First-principles data

| formula | symmetry | case | method | remark | surface energy [J/m²] |
|---|---|---|---|---|---|
| BaPdP | P-6m2 | (11-20) surface, 10.4 Å film | DFT-LDA | doubtful: it includes the strain energy of another functional's geometry | 1.01 |
| In2Ga2BAs5(100) slab | I-4m2 | d_slab = 7.9 Å | HISS | doubtful: it includes the strain energy of another functional's geometry | 0.59 |
| SnPtO4 | Cmmm | (010) surface, 13.2 Å film | MACE-MPA-0 (machine-learned potential) | - | 0.75 |
| CuAl2Se3I(010) slab | Cm | d_slab = 3.9 Å | r2SCAN+D3(BJ)-ATM | - | 0.47 |
| Cu2HgGeS2Se2(110) slab | Fmm2 | d_slab = 11.2 Å | DFT (PBEsol) | - | 0.56 |
| MgIn2Po4(101) slab | I-42m | d_slab = 17.1 Å | DFT-LDA | doubtful: it includes the strain energy of another functional's geometry | 0.40 |
| La2NiAu2(010) slab | C2/m | d_slab = 8.0 Å | PET-OMat-S (machine-learned potential) | - | 0.90 |
| Co2TlSe2 | I4/mmm | (101) surface, 10.9 Å film | DFT (PBEsol) | - | 0.66 |